Tl₂TiO₃ (space group Pnma, orthorhombic) by Meep, on r2SCAN with the gap of HSE06 → metalens zone efficiency at 365 nm 76 %